DFT results

- MgAl (space group P2/m): DFT-PBEsol a 5.117 Å, cell length b 2.979 Å, c 7.686 Å, interaxial angle β in the conventional cell 99.21 deg